1. La₂GaAl₂Sn (space group P6̄m2): PET-MAD-S 1.6 (machine-learned potential) G_VRH 35.91 GPa, E_VRH 91.74 GPa, elastic tensor component C11 126.5 GPa, elastic tensor component C12 49.80 GPa, elastic tensor component C13 49.66 GPa, elastic tensor component C33 81.54 GPa
2. Ag₄HgGe₂Te₇ (space group Cc): MACE-MPA-0+D3(BJ) (machine-learned potential) G_VRH 8.77 GPa, E_VRH 24.29 GPa, Poisson's ratio from the Hill-averaged bulk and shear moduli 0.386, longitudinal sound velocity vl (polycrystalline) 2.718 km s⁻¹, polycrystalline transverse sound velocity 1.173 km s⁻¹, Debye temperature (elastic) 125.5 K
3. SeO3 (space group R-3c): DFT-PBEsol G_VRH 124.0 GPa, E_VRH 279.0 GPa, elastic tensor component C11 245.1 GPa, elastic tensor component C12 -0.29 GPa, elastic tensor component C13 89.18 GPa, elastic tensor component C33 320.7 GPa
4. ordered SnHgSe₁.₅Te₀.₅ (space group R3m): PET-OMat-S (machine-learned potential) G_VRH 5.92 GPa, E_VRH 16.30 GPa, Poisson's ratio from the Hill-averaged bulk and shear moduli 0.378, longitudinal sound velocity vl (polycrystalline) 2.195 km s⁻¹, polycrystalline transverse sound velocity 0.973 km s⁻¹, Debye temperature (elastic) 101.6 K
5. Co₆IrPt (space group P4/mmm): SevenNet-l3i5 (machine-learned potential) G_VRH 101.7 GPa, E_VRH 264.0 GPa, elastic tensor component C11 268.8 GPa, elastic tensor component C12 185.5 GPa, elastic tensor component C13 184.0 GPa, elastic tensor component C33 317.9 GPa
6. Nb₂MoGe₂ (space group P4/mbm): PET-OMAD-S (machine-learned potential) G_VRH 91.20 GPa, E_VRH 235.0 GPa, elastic tensor component C11 306.2 GPa, elastic tensor component C12 139.7 GPa, elastic tensor component C13 136.9 GPa, elastic tensor component C33 239.7 GPa
7. YScAlIn₃Te₆ (space group P1): PET-OMat-S (machine-learned potential) G_VRH 12.22 GPa, E_VRH 31.54 GPa, Γ-point frequency of the computational cell's topmost phonon branch 319.7 1/cm, relative energy vs. the C2 ordering with 40% heteroatomic pairs 19.80 meV per atom, Poisson's ratio from the Hill-averaged bulk and shear moduli 0.290, longitudinal sound velocity vl (polycrystalline) 2.762 km s⁻¹
8. MgZn2WN4 (space group I-42m): PET-MAD-S 1.6 (machine-learned potential) G_VRH 68.29 GPa, E_VRH 176.7 GPa, elastic tensor component C11 207.7 GPa, elastic tensor component C12 109.4 GPa, elastic tensor component C13 115.6 GPa, elastic tensor component C33 191.4 GPa
9. In₃AlNP₃ (space group Amm2): GFN1-xTB (tight binding) G_VRH 22.00 GPa, E_VRH 58.30 GPa, Poisson's ratio from the Hill-averaged bulk and shear moduli 0.325, HV (empirical estimate) 3.322 GPa, longitudinal sound velocity vl (polycrystalline) 4.389 km s⁻¹, polycrystalline transverse sound velocity 2.233 km s⁻¹
10. BaGa (space group P1̄): SevenNet-0 (machine-learned potential) G_VRH 6.48 GPa, E_VRH 17.54 GPa, Poisson's ratio from the Hill-averaged bulk and shear moduli 0.354, longitudinal sound velocity vl (polycrystalline) 2.412 km s⁻¹, polycrystalline transverse sound velocity 1.145 km s⁻¹, Debye temperature (elastic) 117.5 K
11. LiNbIrAl (space group F4̄3m): PET-OMat-S+D3(BJ) (machine-learned potential) G_VRH 102.6 GPa, E_VRH 259.3 GPa, elastic tensor component C11 272.2 GPa, elastic tensor component C12 138.4 GPa, elastic tensor component C44 136.7 GPa, Poisson's ratio from the Hill-averaged bulk and shear moduli 0.264
12. ordered Ga₀.₅Al₀.₅BAs₂ (space group Imm2): PET-OMat-S (machine-learned potential) G_VRH 52.57 GPa, E_VRH 130.5 GPa, Γ-point frequency of the computational cell's topmost phonon branch 588.3 1/cm, total energy with respect to the Amm2-ordered phase 27.32 meV per atom, Poisson's ratio from the Hill-averaged bulk and shear moduli 0.241, HV (empirical estimate) 7.938 GPa